Calculated properties

TiCo2NiSi2 [P21/m], neutral Co-on-Ni antisite, 24-atom cell, from the pure elements by r²SCAN -> formation energy E_f 0.27 eV
Al3 Mn4 Ta1 [P4/mmm, tetragonal] by PBEsol (remark: without LO-TO splitting) -> ω_max(Γ) 337 cm-1
Ca3 O12 Sn4 Sr1 [Pm, monoclinic], neutral missing O atom (site 8 of 8), 40-atom supercell by DD-r²SCANH -> calculated largest E_g near the Fermi energy 3.221 eV, calculated ε(lowest unoccupied) − ε(highest occupied) 3.221 eV
C3NH5Br, two-dimensional structure by sX-LDA -> electron affinity 2.67 eV
Ca2Pt3AlGe4 [P-4m2] by MS1 -> D(E) averaged from about 0.4 eV below to about 0.4 eV above E_F 0.401 states/eV per atom
Mg2CdHgSe4 [P3m1], (11-20) surface, 10.7 Å film by PBEsol -> calculated direct band gap 1.379 eV
Al1 Co1 Si1 [F-43m, cubic], Cu-on-Co substitution, 1 out of 8 by HSE06 -> energy of substitution -0.11 eV
21R-SiC [R3m] by GW (G₀W₀@r²SCAN) -> calculated largest E_g near the Fermi energy 2.666 eV, calculated ε(lowest unoccupied) − ε(highest occupied) 2.666 eV [experiment: band gap 2.86 eV (21R, exciton energy gap, at 4.2 or 6 K)]
Hf2Ir [I4/mmm], (001) surface, 20.8 Å film by PBEsol -> D(E) averaged from about 0.2 eV below to about 0.2 eV above E_F 0.776 states/eV per atom
PtPd3Sb [C2/m], neutral Sb vacancy, 30-atom cell by PBEsol -> D(E) averaged from about 0.4 eV below to about 0.4 eV above E_F 0.824 states/eV per atom
TaNiTe2 [Pmna], sheet, 1 layer by r²SCAN+D3(BJ) -> D(E) averaged from about 0.2 eV below to about 0.2 eV above E_F 0.500 states/eV per atom
Ga9 S3 Se5 Te1 [P31m, trigonal], intermediate pair by MACE-MPA-0 (machine-learned potential) (remark: doubtful: it includes the strain energy of another functional's geometry) -> energy change ΔE on forming the pair from isolated defects -0.111 eV
V4N3 [I4/mmm], Ti substituting for V (5-fold site), 1 in 20 by MACE-MPA-0 (machine-learned potential) -> energy of substitution -1.05 eV
Rh2Co, (0001) film, about 13 Å thick ({111} on the underlying cubic axes), with Ir for the outermost Rh by PBEsol -> D(E) averaged from about 0.2 eV below to about 0.2 eV above E_F 1.273 states/eV per atom, spin polarisation of the electronic states near the Fermi level -21.40 %, maximum atom-resolved spin moment 1.747 μB
Co1 Pt3 [Pm-3m, cubic], Mn-on-Pt substitution, 1 out of 24 by SevenNet-l3i5 (machine-learned potential) -> energy of substitution -0.41 eV
SrPtIn [P213] by PET-OMat-S (machine-learned potential) (remark: without LO-TO splitting) -> ω_max(Γ) 174 cm-1